First-principles data

According to HSE06 on r2SCAN geometries, an In atom (bonded to 5 O; 2.69 Å from the defect) at interstitial H (charge -1; as a hydroxyl; nearest metals In at 2.6 Å, In at 2.6 Å, In at 2.7 Å, Zn at 2.9 Å and In at 2.9 Å) in amorphous In-Zn oxide (In:Zn = 5:1) (remark: such values missed their lab check, which had only other elements; a learned potential made the glass; it may ionize in a larger cell; metals trap two of the electrons, and in HSE06 such forms are almost never as stable as charge +1; includes a lasting rearrangement of the glass) has a quadrupole coupling C_Q of ¹¹⁵In of 122 MHz.
According to HSE06 on r2SCAN geometries, an In atom (bonded to 5 O; 3.59 Å from the defect) at an O vacancy (charge +2; the missing O was bonded to 2 In and 1 Zn; nearest metals Zn at 2.2 Å, In at 2.3 Å, In at 2.9 Å, Ga at 3.0 Å and In at 3.6 Å) in amorphous indium gallium zinc oxide with an atomic ratio of In:Ga:Zn = 10:1:1 (remark: such values missed their lab check, which had only other elements; a learned potential made the glass) has a quadrupole coupling C_Q of ¹¹⁵In of -164 MHz.
At the r2SCAN with semicore states level, an In atom (bonded to 5 O at 2.06 to 2.25 Å) in amorphous indium gallium oxide with an atomic In:Ga ratio of 2:1 (quenched structure 6, no defects) (remark: such values missed their lab check, which had only other elements; a learned potential made the glass) shows a quadrupole coupling C_Q of ¹¹⁵In of 184 MHz.
At the LAK on r2SCAN geometries level, an In atom (bonded to 5 O and 1 H; to 6 O without the defect; 2.26 Å from the defect) at an O vacancy with one H 2.1 Å away (charge -1; as H on metal; the missing O was bonded to 2 Ga and 1 Zn; the metals nearest to the vacant site are Ga at 1.6 Å, Zn at 1.9 Å, Ga at 1.9 Å, Ga at 2.7 Å and Zn at 3.4 Å) in amorphous indium gallium zinc oxide with an atomic ratio of In:Ga:Zn = 2:1:1 (remark: such values missed their lab check, which had only other elements; a learned potential made the glass; it may ionize in a larger cell; metals trap two of the electrons, and in HSE06 such forms are almost never as stable as charge +1) shows a quadrupole coupling C_Q of ¹¹⁵In of 239 MHz.
According to HSE06 on r2SCAN geometries, an In atom (bonded to 6 O; 3.72 Å from the defect) at an O vacancy with one H 3.6 Å away (charge -1; as H on metal; the missing O was bonded to 2 In, 1 Ga and 1 Zn; the metals nearest to the vacant site are Zn at 1.8 Å, In at 1.8 Å, Zn at 2.5 Å, In at 2.7 Å and In at 3.5 Å) in amorphous In-Ga-Zn oxide (In:Ga:Zn = 4:1:1) (remark: such values missed their lab check, which had only other elements; a learned potential made the glass; it may ionize in a larger cell; metals trap two of the electrons, and in HSE06 such forms are almost never as stable as charge +1) has a quadrupole coupling C_Q of ¹¹⁵In of 166 MHz.
According to r²SCAN, an In atom (bonded to 5 O and 1 H; to 6 O without the defect; 2.10 Å from the defect) at an O vacancy holding one H (charge +1; as H on metal; the missing O was bonded to 2 In and 1 Ga; nearest metals Ga at 1.7 Å, In at 2.1 Å, In at 2.3 Å, Ga at 3.4 Å and Ga at 3.5 Å) in amorphous In-Ga oxide (In:Ga = 1:2) (remark: such values missed their lab check, which had only other elements; a learned potential made the glass) has a quadrupole coupling C_Q of ¹¹⁵In of 156 MHz and a field-gradient asymmetry η of 0.21.
At the LAK on r2SCAN geometries level, an In atom (bonded to 6 O at 2.12 to 2.33 Å) in amorphous indium zinc oxide with an atomic In:Zn ratio of 1:2 (quenched structure 7, no defects) (remark: such values missed their lab check, which had only other elements; a learned potential made the glass) shows a quadrupole coupling C_Q of ¹¹⁵In of -130 MHz.
At the r²SCAN level, an In atom (bonded to 6 O; 3.69 Å from the defect) at an O vacancy (charge 0; the missing O was bonded to 2 In, 1 Ga and 1 Zn; nearest metals In at 1.7 Å, Ga at 1.8 Å, Zn at 2.2 Å, In at 2.4 Å and In at 3.4 Å) in amorphous In-Ga-Zn oxide (In:Ga:Zn = 3:2:1) (remark: such values missed their lab check, which had only other elements; a learned potential made the glass) shows a quadrupole coupling C_Q of ¹¹⁵In of 268 MHz and a field-gradient asymmetry η of 0.41.
At the r²SCAN level, an In atom (bonded to 5 O; 3.93 Å from the defect) at an O vacancy (charge +2; the missing O was bonded to 2 In and 2 Zn; nearest metals Zn at 2.0 Å, In at 2.2 Å, Zn at 2.3 Å, In at 2.4 Å and In at 3.6 Å) in amorphous indium zinc oxide with an atomic In:Zn ratio of 2:1 (remark: such values missed their lab check, which had only other elements; a learned potential made the glass; includes a lasting rearrangement of the glass) shows a quadrupole coupling C_Q of ¹¹⁵In of 165 MHz and a field-gradient asymmetry η of 0.32.
According to r²SCAN, an In atom (bonded to 6 O and 1 H; to 6 O without the defect; 1.97 Å from the defect) at interstitial H (charge -1; as H on metal; nearest metals Zn at 1.7 Å, In at 2.0 Å, Zn at 2.8 Å, In at 3.3 Å and Zn at 3.4 Å) in amorphous indium gallium zinc oxide with an atomic ratio of In:Ga:Zn = 1:1:4 (remark: such values missed their lab check, which had only other elements; a learned potential made the glass; usually not the lowest form at this charge) has a quadrupole coupling C_Q of ¹¹⁵In of 158 MHz and a field-gradient asymmetry η of 0.64.
According to LAK on r2SCAN geometries, an In atom (bonded to 5 O at 2.02 to 2.32 Å) in amorphous In2O3 (quenched structure 5, no defects) (remark: such values missed their lab check, which had only other elements; a learned potential made the glass) has a quadrupole coupling C_Q of ¹¹⁵In of -314 MHz.
According to HSE06 on r2SCAN geometries, an In atom (bonded to 5 O; 3.08 Å from the defect) at an O vacancy holding two H (charge 0; as two H on metals; the missing O was bonded to 4 Zn; nearest metals Zn at 1.7 Å, Zn at 2.0 Å, Zn at 2.1 Å, Zn at 2.6 Å and In at 3.1 Å) in amorphous indium zinc oxide with an atomic In:Zn ratio of 1:5 (remark: such values missed their lab check, which had only other elements; a learned potential made the glass) has a quadrupole coupling C_Q of ¹¹⁵In of -200 MHz.
At the HSE06 on r2SCAN geometries level, an In atom (bonded to 6 O; 3.21 Å from the defect) at interstitial H (charge +1; as a hydroxyl; nearest metals Ga at 2.5 Å, In at 2.6 Å, Ga at 2.6 Å, In at 2.6 Å and Ga at 2.7 Å) in amorphous In-Ga oxide (In:Ga = 1:5) (remark: such values missed their lab check, which had only other elements; a learned potential made the glass) shows a quadrupole coupling C_Q of ¹¹⁵In of 228 MHz.
At the LAK on r2SCAN geometries level, an In atom (bonded to 5 O; 2.59 Å from the defect) at interstitial H (charge -1; as a hydroxyl; nearest metals In at 2.6 Å, Ga at 2.6 Å, In at 2.7 Å, Ga at 2.8 Å and In at 2.8 Å) in amorphous In-Ga-Zn oxide (In:Ga:Zn = 2:3:1) (remark: such values missed their lab check, which had only other elements; a learned potential made the glass; metals trap two of the electrons, and in HSE06 such forms are almost never as stable as charge +1; includes a lasting rearrangement of the glass) shows a quadrupole coupling C_Q of ¹¹⁵In of 378 MHz.
At the LAK on r2SCAN geometries level, an In atom (bonded to 6 O at 2.06 to 2.48 Å) in amorphous In-Ga oxide (In:Ga = 3:1) (defect-free, quenched sample 5) (remark: such values missed their lab check, which had only other elements; a learned potential made the glass) shows a quadrupole coupling C_Q of ¹¹⁵In of 307 MHz.
At the HSE06 on r2SCAN geometries level, an In atom (bonded to 5 O; to 6 O without the defect; 1.96 Å from the defect) at an O vacancy (charge +2; the missing O was bonded to 3 In and 1 Ga; nearest metals In at 2.0 Å, In at 2.1 Å, Ga at 2.3 Å, In at 2.5 Å and Ga at 3.3 Å) in amorphous indium gallium oxide with an atomic In:Ga ratio of 1:1 (remark: such values missed their lab check, which had only other elements; a learned potential made the glass) shows a quadrupole coupling C_Q of ¹¹⁵In of 322 MHz.
At the LAK on r2SCAN geometries level, an In atom (with a share of the trapped electrons; neighbours O at 2.17, 2.20 and 2.36 Å; nearest metal Zn at 2.91 Å; 2.06 Å from the defect) at an O vacancy holding one H (charge -1; as H on metal; the missing O was bonded to 2 In and 2 Zn; nearest metals Zn at 1.7 Å, Zn at 2.0 Å, In at 2.1 Å, In at 2.1 Å and In at 3.1 Å) in amorphous In-Ga-Zn oxide (In:Ga:Zn = 1:1:2) (remark: such values missed their lab check, which had only other elements; a learned potential made the glass; it may ionize in a larger cell; metals trap two of the electrons, and in HSE06 such forms are almost never as stable as charge +1) shows a quadrupole coupling C_Q of ¹¹⁵In of -337 MHz and a field-gradient asymmetry η of 0.48.
According to HSE06 on r2SCAN geometries, an In atom (bonded to 4 O; 3.06 Å from the defect) at an O vacancy holding one H (charge -1; as H on metal; the missing O was bonded to 4 Zn; nearest metals Zn at 1.6 Å, Zn at 1.8 Å, Zn at 1.8 Å, Zn at 2.3 Å and Zn at 3.1 Å) in amorphous indium gallium zinc oxide with an atomic ratio of In:Ga:Zn = 1:3:6 (remark: such values missed their lab check, which had only other elements; a learned potential made the glass; metals trap two of the electrons, and in HSE06 such forms are almost never as stable as charge +1) has a quadrupole coupling C_Q of ¹¹⁵In of 173 MHz.
According to LAK on r2SCAN geometries, an In atom (bonded to 6 O at 2.03 to 2.52 Å) in amorphous indium gallium zinc oxide with an atomic ratio of In:Ga:Zn = 5:1:6 (quenched structure 7, no defects) (remark: such values missed their lab check, which had only other elements; a learned potential made the glass) has a quadrupole coupling C_Q of ¹¹⁵In of 219 MHz.
At the HSE06 on r2SCAN geometries level, an In atom (bonded to 6 O; 3.55 Å from the defect) at interstitial H (charge -1; as H on metal; nearest metals Zn at 1.6 Å, In at 2.0 Å, In at 2.7 Å, Ga at 3.1 Å and In at 3.4 Å) in amorphous indium gallium zinc oxide with an atomic ratio of In:Ga:Zn = 3:1:1 (remark: such values missed their lab check, which had only other elements; a learned potential made the glass; usually not the lowest form at this charge) shows a quadrupole coupling C_Q of ¹¹⁵In of -208 MHz.
At the r²SCAN level, an In atom (bonded to 5 O; 3.61 Å from the defect) at an O vacancy (charge +2; the missing O was bonded to 2 In and 2 Zn; nearest metals In at 2.1 Å, Zn at 2.2 Å, In at 2.6 Å, Zn at 2.8 Å and In at 3.4 Å) in amorphous indium gallium zinc oxide with an atomic ratio of In:Ga:Zn = 5:1:3 (remark: such values missed their lab check, which had only other elements; a learned potential made the glass) shows a quadrupole coupling C_Q of ¹¹⁵In of 124 MHz and a field-gradient asymmetry η of 0.42.
According to HSE06 on r2SCAN geometries, an In atom (bonded to 5 O; 3.79 Å from the defect) at interstitial H (charge -1; as H on metal; nearest metals Zn at 1.6 Å, In at 2.0 Å, Zn at 2.4 Å, Zn at 2.7 Å and Zn at 3.1 Å) in amorphous indium zinc oxide with an atomic In:Zn ratio of 1:1 (remark: such values missed their lab check, which had only other elements; a learned potential made the glass; usually not the lowest form at this charge; includes a lasting rearrangement of the glass) has a quadrupole coupling C_Q of ¹¹⁵In of 188 MHz.